Simulation summary

Mo self-diffusion along the coincidence interface of Mo(110) with N-terminated wurtzite AlN(000-1) (domain-matched at 6:5 surface unit cells, 19.5° twist, AlN carrying strains of 1.4% and -0.6%) was studied in RPBE (remark: the same calculation in r2SCAN missed its lab check; an idealized interface), where its vacancy formation energy of Mo equals 0.50 eV and its formation energy E_f of the Mo self-interstitial defect equals 4.29 eV.
Within DFT (r2SCAN), (112̄2)[11̄00] symmetric tilt grain boundary in hcp Os (remark: not checked against measurements) is found to have a W_sep referenced to bulk-cut surfaces after relaxation of 7.25 J m⁻² and a bulk work of separation W_sep for the same planes as the GB of 8.14 J m⁻².